NbSi3C4 (space group P-4m2, tetragonal)
functional: GFN1-xTB (tight binding)
N(E) within ~0.2 eV of E_F: 0.571 states/eV per atom
Voigt–Reuss–Hill shear modulus: 81.26 GPa
polycrystalline Young's modulus (Hill): 210.3 GPa
stiffness matrix element C11: 312.4 GPa
stiffness matrix element C12: 72.05 GPa
stiffness matrix element C13: 124.0 GPa

V3TiS4Se4 (space group P-6m2, hexagonal)
functional: MACE-MPA-0 (machine-learned potential)
remark: doubtful: it includes the strain energy of another functional's geometry
ΔE_f: -0.8 eV/atom

AuSb4 (space group Ccce, orthorhombic)
functional: DFT-r2SCAN
remark: doubtful
N(E) within ~0.2 eV of E_F: 0.415 states/eV per atom

GaCl2 (space group Pnna), +3% biaxial strain in the (001) plane
functional: HSE06@PBE
calculated lowest direct bandgap: 4.783 eV

CuAlNBr (space group R3m, rhombohedral)
functional: vdW-DF-cx
N(E) within ~0.2 eV of E_F: 0.393 states/eV per atom
average Fermi velocity: 3.218 10⁵ m/s

Ti3Hf2C2N3 (space group Cm, monoclinic)
functional: DFT-PBE
remark: doubtful: it includes the strain energy of another functional's geometry
ΔE_f: -1.4 eV/atom

Pb2SnTiO6 (space group P4mm, tetragonal), -1% uniaxial strain along [100]
functional: DFT-PBE
calculated lowest direct bandgap: 2.244 eV

BaZrTe3 (space group P63/mmc, hexagonal)
functional: rSCAN
remark: doubtful: it includes the strain energy of another functional's geometry
ΔE_f: -1.4 eV/atom

TaNbO5 (space group Pm)
functional: DFT-r2SCAN
average volume per atom: 14 Å3/atom

lead(II) fluoride (space group P212121, orthorhombic), +6.75% shear strain between [100] and [010]
functional: DFT-PBEsol
conduction-band effective mass: 0.77 m_e

Ru5Co (space group P-6m2, hexagonal)
functional: PET-OMat-S (machine-learned potential)
ΔE_f: 0.1 eV/atom

VW4 (space group Fmmm, orthorhombic)
functional: PET-OMAD-S (machine-learned potential)
bulk modulus K: 270 GPa

HfRuSi (space group F-43m, cubic)
functional: SevenNet-l3i5 (machine-learned potential)
Voigt–Reuss–Hill shear modulus: 20.45 GPa
polycrystalline Young's modulus (Hill): 57.82 GPa
stiffness matrix element C11: 167.0 GPa
stiffness matrix element C12: 84.37 GPa
stiffness matrix element C44: 12.23 GPa
Poisson's ratio (Voigt–Reuss–Hill average): 0.414

PbZrO3 (space group Pm-3m), on the lattice of PbTiO3
functional: DFT-HSE06
calculated lowest direct bandgap: 3.430 eV

ordered Sc0.75In0.25N (space group C2/m, monoclinic), +2.25% biaxial strain in the (001) plane
functional: HSEsol
calculated band gap: 2.0 eV

Ag5SnPbO6 (space group P312, trigonal), -1.5% uniaxial strain along [11-20]
functional: MACE-MPA-0 (machine-learned potential)
E_strain: 0.840 meV/atom
uniaxial stress (tension positive): -1.198 GPa

FeMnPtNi (space group Pmmm, orthorhombic), +3% biaxial strain in the (001) plane
functional: DFT-PBE
N(E) within ~0.4 eV of E_F: 0.894 states/eV per atom
largest single-site spin moment (m_max): 3.230 μB

rock salt tin arsenide (space group Fm-3m, cubic)
functional: r2SCAN+rVV10
N(E) within ~0.2 eV of E_F: 0.305 states/eV per atom
average Fermi velocity: 15.22 10⁵ m/s

BaSrRuTiO6 (space group P42/mmc, tetragonal)
functional: DFT-PBE
remark: doubtful
N(E) within ~0.4 eV of E_F: 0.389 states/eV per atom
largest single-site spin moment (m_max): 0.108 μB

Y4CrGa12 (space group Im-3m)
functional: DFT-PBE
unit-cell edge length a: 8.638 angstrom

HfNbN2 (space group P4/mmm, tetragonal)
functional: DFT-r2SCAN
remark: doubtful: it includes the strain energy of another functional's geometry
ΔE_f: -1.5 eV/atom

Rb2Na2OBr2 (space group I4/mmm)
functional: HSE06@PBE
calculated band gap: 2.4 eV

scandium tantalate (space group Cmmm, orthorhombic), -1.2% biaxial strain in the (001) plane
functional: PBE0
calculated band gap: 4.9 eV

In4AlP4As (space group Cm, monoclinic)
functional: DFT-PBE
calculated lowest direct bandgap: 0.573 eV